First-principles data

crystal & space group & system & theory & remark & result \\
\hline
α-quartz SiO2(0001) surface at a geminal hydroxyl coverage of 9.7 nm⁻² & - & C atom (in C2H6In; bonded to 3 H and In; one of 2 alike) of the adsorbed product of the step O-H* + InMe3 → O-InMe2* + CH4, adsorption density 0.70 nm⁻² & r2SCAN+rVV10 & the product may have lower forms & bond length C-H 1.09 Å; bond length C-In 2.14 Å; height above the adsorbate-free surface's top heavy atom 2.0 Å \\
ZrN(100) + 14.3 H/nm² (adsorbed on the bare surface) & - & 0.84 nm² surface cell & RPBE//r2SCAN+rVV10 & a rebuilt layer, which a real surface needn't reach & work function 3.64 eV; change in work function from the unmodified surface 1.51 eV \\
bare a-InGaZnO4 & - & C atom (in a molecule with no bond to the surface; bonded to 3 H and Si; C-Si 1.90 Å) of intact adsorbed SiMe4, adsorption density 0.86 nm⁻² & PBEsol ΔSCF on r2SCAN+rVV10 geometries & its lab check passed, but had no case like this; one small patch, and a learned potential made the glass & core-level C 1s binding energy (from the vacuum level of the adsorbate-free surface, calibrated to one measured line) 290.18 eV \\
Al3Ir & P63/mmc & free-standing 0.83 nm thick (10-10) film, 7 atomic planes thick, aluminum outermost on each side & RPBE on rescaled r2SCAN geometries & - & density of states at the Fermi level 0.267 states/(eV atom) \\
gaseous CoCp(C4H6) & - & name: (butadiene)(cyclopentadienyl)cobalt & ωB97X-D3(BJ) & - & Hirshfeld charge on the Co atom 0.10 e; Hirshfeld charge on the cyclopentadienyl ligand 0.00 e; Hirshfeld charge on the butadiene ligand -0.09 e \\
Mo(110)-(2×1) with 0.5 ML of O in threefold hollow sites & - & N atom (in C6H14N; bonded to 2 C, and to 2 Mo of the surface) of the adsorbed product of the step SiH3(NiPr2) → SiH3* + NiPr2*, adsorption density 0.89 nm⁻² & PBEsol ΔSCF on r2SCAN+rVV10 geometries & not checked against measurements; the product may have lower forms & core-level N 1s binding-energy shift (relative to N bonded to 2 C and Si in gaseous SiH3(NiPr2), after adding the adsorbate-free surface's work function) -0.66 eV \\
tin at the Σ3 (112)[1-10] symmetric tilt grain boundary in fcc iridium & - & one impurity atom per 0.72 nm² & DFT (r2SCAN) & not checked against measurements & free-surface segregation energy from a substitutional site in bulk Ir (negative if bound) (solute at its most stable site on either fracture surface) -2.96 eV \\
niobium nitride (NbN) & P-6m2 & vacancy-assisted Ir migration, occupying the Nb lattice site, associated with a missing Nb atom & optB86b-vdW on r2SCAN geometries & not checked against measurements; activation energies built on it missed their lab check & migration barrier (within the (001) plane) 3.47 eV; upper bound on the migration barrier (in all three dimensions) 4.19 eV; top of the highest hop in which the guest moves (above the lowest guest-vacancy pair) 3.29 eV \\
amorphous HfO2 with 6.7 F per nm² & - & etch step *HfF5 + *O + HF(g) + HF(g) → *HfF5-F + *O-H + HF(g) (HF splitting its H-F bond over HfF5 and O, with a second HF as the proton's relay), at a site where one Hf atom starts bonded to F at 1.89, F at 2.06, F at 2.09, F at 2.15, F at 2.16, O at 1.96 Å, 1.19 nm² cell & RPBE//r2SCAN+rVV10 & not checked against measurements; an adsorbed atom ends beneath the surface; one patch of a glass that a learned potential made; one site of one small amorphous model; the surface is metastable, as it has a lower form & reaction energy (from the separated reactants to the separated products, at the best site found) -0.21 eV \\
In-Ga-O in the amorphous phase (In:Ga at. ratio 1:1) & - & O atom (bonded to 3 In at 2.05 to 2.12 Å), pristine structure from quench run 5 & LAK on r2SCAN geometries & such values missed their lab check; a learned potential made the glass & quadrupole coupling C_Q of ¹⁷O 4.20 MHz \\
rutile SnO2 & P42/mnm & N on O's site next to Sb on Sn's site, charge +1, spin 1/2, about Cs symmetry, nucleus: Sb with 5 O at 1.98 to 2.01 Å and 1 N at 2.07 Å, part of the defect, 2.07 Å from the atom with the most spin & hybrid DFT (HSE06) & - & net f spin on the atom (in its PAW sphere) 0.004 electrons \\
ordered Hf0.5Zr0.5O2 & Pc & vacancy–Sc complex (VO–ScHf), polar orthorhombic phase, Hf and Zr in alternate (001) planes, charge +2, spin 1/2, on the O site with 2 Hf and 1 Zr at a mean 2.11 Å, about C1 symmetry, nucleus: O with 2 Hf at 2.14 to 2.21 Å and 2 Zr at 2.20 to 2.22 Å, 2.72 Å from the atom with the most spin & PBEsol on HSE06 geometries & - & isotropic ¹⁷O hyperfine coupling a 0.39 MHz; axial ¹⁷O hyperfine coupling b (A∥ = a + 2b) -3.08 MHz; quadrupole coupling eQVzz/h of ¹⁷O -1.55 MHz; net spin on the atom (in its Voronoi cell) 0.017 electrons \\
slab of GaN with Si3N4-covered polar faces & - & Si atom (bonded to 4 N at 1.70 to 1.87 Å; 3.1 Å from the defect's centre; 2.3 Å into the amorphous Si3N4 from the interface at the Ga face (0001) of GaN) at an N dangling bond (backed by two Si) (charge +1; 3.6 Å into the amorphous Si3N4 from the interface at the Ga face (0001) of GaN) in a stack & r2SCAN ΔSCF on HSE06 geometries & atoms' shifts narrowly missed their lab check; one small model of the interface; the frozen core made Si's shifts 12% too large in test molecules & core-level Si 2p binding-energy shift (relative to the mean line inside the amorphous Si3N4 without the defect) 0.54 eV \\
amorphous In-Ga-Zn oxide (In:Ga:Zn = 3:2:1) & - & O atom (bonded to 1 In and 2 Ga; 3.02 Å from the defect) at interstitial H (charge +1; as a hydroxyl; nearest metals Ga at 2.5 Å, In at 2.6 Å, In at 2.8 Å, In at 3.1 Å and In at 3.3 Å) & HSE06 on r2SCAN geometries & such values missed their lab check; a learned potential made the glass & quadrupole coupling C_Q of ¹⁷O 5.35 MHz \\
SiH2(NHtBu)2 adsorbed on 4H-SiC(0001), with one H on each top Si atom & - & coverage 0.64 per nm², intact & r2SCAN+rVV10 & not checked against measurements & adsorption energy (negative if bound) -0.49 eV \\
homogeneous gas reaction in which CoCl2 oxidatively adds CH3CH2I to afford Co(C2H5)Cl2I & - & - & ωB97X-D3(BJ) & spin-contaminated; a ground state's spin is unsure & reaction entropy at 298 K and 1 bar -134.3 J/(mol K); zero-point contribution to the reaction enthalpy -3.5 kJ/mol \\
cubic yttrium oxide & Ia-3 & P dopant on an O site (PO) & r2SCAN with HSE06 band edges & an unsure finite-size correction; the host's gap may be too narrow; this method missed its lab check & transition level above valence band (+7/+5) 0.95 eV; transition level below conduction band (+7/+5) 4.70 eV \\
surface-fluorinated bixbyite In2O3(111) (F coverage: 3.4 atoms/nm²) & - & ligand transfer F* + Al(CH3)3 → CH3* + AlF(CH3)2, which hands CH3 to a top In atom (originally bonded to 3 O and 3 F; already with 1 CH3 in place of as many F), 1.78 nm² surface cell & r2SCAN+rVV10 & the reagent may bind far more strongly at the surface's O & zero-point correction to the adsorption energy before reaction 0.02 eV \\
step from cyclo[CH2CH2CHCHCH2CHCHCH]* and O* (initial state) to cyclo[CH2CHCHCH2CHCHCHCH]* and OH* (final state) on the Rh(100) facet & - & - & harmonic transition-state theory on optB88-vdW//rev-vdW-DF2 & the same calculation in rev-vdW-DF2 missed its lab check on barriers & log10 of the forward rate constant in s⁻¹ (200 °C, per site at unit coverages) 4.6; log10 of the forward rate constant in s⁻¹ (300 °C, per site at unit coverages) 6.0; log10 of the forward rate constant in s⁻¹ (400 °C, per site at unit coverages) 6.9; log10 of the backward rate constant in s⁻¹ (300 °C, per site at unit coverages) 1.1 \\
the reaction HI* → H* + I* on Ru(0001) precovered with 1.9 (EtCp) per nm² & - & 1.59 nm² cell & r2SCAN+rVV10//rev-vdW-DF2 & the same calculation in rev-vdW-DF2 missed its lab check on clean surfaces' barriers & activation barrier from the adsorbed reactant 0.13 eV; reverse activation barrier from the separately adsorbed products 2.74 eV \\
titanium silicon carbide (Ti3SiC2) & P63/mmc & vacancy-assisted Mn migration, occupying the Si lattice site, associated with a missing Si atom & RPBE on r2SCAN geometries & not checked against measurements; activation energies built on it missed their lab check & migration barrier (within the (001) plane) 0.77 eV; top of the highest hop in which the guest moves (above the lowest guest-vacancy pair) 0.62 eV \\
reaction CoH(PF3)4(g) + Si2H6(g) → CoSi2(s) + 4 PF3(g) + 7/2 H2(g) & - & - & optB88-vdW//rev-vdW-DF2 & this method missed its lab check, putting depositions too far uphill & electronic reaction energy 0.44 eV; reaction free energy with each gas at 1 bar (200 °C) -3.45 eV; reaction free energy with each gas at 1 bar (300 °C) -4.18 eV; reaction free energy with each gas at 1 bar (400 °C) -4.90 eV \\
an O vacancy near the interface of ZrO2/SiO2 on Si(001) & - & 1.0 Å into the amorphous ZrO2 from interface 3, the second interface of SiO2 with ZrO2, at a site bonded to 1 Si + 2 Zr, Fermi level at the VBM of Si, against O2 molecules & HISS & one site in one model; not checked against measurements & formation energy (charge 0) 6.37 eV \\
zinc-blende gallium phosphide & - & P monovacancy (VP), total magnetization (μB): 0 for q = -1, 1 for q = -2 & HISS + one-dimensional multiphonon theory with HSE06 coupling & one charge is never the lowest (negative U); such values missed their lab check badly, and real capture can be far faster & direct multiphonon capture cross-section at 300 K (electron capture at charge -1) 1.5e-17 cm² \\